Simulation summary

When the Σ85 (11 7 0)[001] symmetric tilt grain boundary in bcc W is calculated with r2SCAN meta-GGA, the r_min(W–W) is 2.47 Å.